{"formula": "α-cristobalite SiO2(101) with 4.9 single silanols per nm²", "case": "band of the bend of OH bonded to Si (mixed with the Si-O stretch of OH bonded to Si; motion of the slab's own bonds; the highest in wavenumber of 3 such; one mode per cell) at the reacting site after the step Ta-O-H* + HfCl4 → Ta-O-HfCl3* + HCl (earlier: TaCl5 binds at O-H and loses Cl as HCl, then H2O replaces the grafted group's Cl with OH, releasing HCl (four times)), 1.6 nm² cell", "xc": "PBEsol", "remark": "not checked against measurements; the product may have lower forms", "surface-normal component of the infrared intensity per cell [km/mol]": 120}